DFT results

Task: estimate the r2SCAN meta-GGA result for ZnRb2CsF6 in P2_1/c.
Answer: volume 19 Å³/atom

Q: What does r²SCAN+rVV10 give for EuSr3Cl8 in I4/mmm?
A: The nearest neighbours (Eu–Cl) is 3.00 Å and the nearest neighbours (Sr–Cl) is 3.01 Å.